First-principles data

pre-reaction complex of the gas-phase oxidative addition Ru(CH2CHCH2)2 + Si2H6 → Ru(CH2CHCH2)2(SiH3)2, spin-zero state | ωB97X-D3(BJ) | ΔS with respect to the free reactants at 298 K and 1 bar: -172.4 J/(mol K) | bond length d_Ru–H of the additional bond between the two reacting species: 1.63 Å | Ru-H MBO (additional reactant–reactant bond): 0.57 | Hirshfeld group charge Q of the atoms originating from the first reactant: 0.22 e
the reactant complex of the gas-phase ligand exchange MoO2F2 + SiH(CH3)3 → MoH(O)2F + SiF(CH3)3, singlet | ωB97X-D3(BJ) | ΔS with respect to the free reactants at 298 K and 1 bar: -144.8 J/(mol K) | Hirshfeld group charge Q of the atoms originating from the first reactant: -0.07 e
reactant complex of the gas-phase ligand exchange Co(tmeda)Cl2 + Al(CH3)3 → Co(tmeda)(CH3)Cl + Al(CH3)2Cl, quartet; tmeda: tetramethylethylenediamine | ωB97X-D3(BJ) | ΔS with respect to the free reactants at 298 K and 1 bar: -179.7 J/(mol K) | Hirshfeld group charge Q of the atoms originating from the first reactant: 0.33 e | net spin population (α − β) on the first reactant moiety: 2.98
the reactant complex of the gas-phase protolysis IrF6 + PH3 → Ir(PH2)F5 + HF, quartet | ωB97X-D3(BJ) | ΔS with respect to the free reactants at 298 K and 1 bar: -117.8 J/(mol K) | bond length d_F–P of the additional bond between the two reacting species: 2.23 Å | F-P MBO (additional reactant–reactant bond): 0.27 | Hirshfeld group charge Q of the atoms originating from the first reactant: -0.44 e | net spin population (α − β) on the first reactant moiety: 2.24